DFT results

LiBSeTe [Pmm2], on the lattice of LiBSTe by LAK → theoretical band gap 0.00 eV